Simulation summary

According to hybrid DFT (HSE06), RhBiTe (rhodium bismuth telluride) (P213) (at a pressure of 3 GPa) has a calculated band-gap energy of 0.40 eV.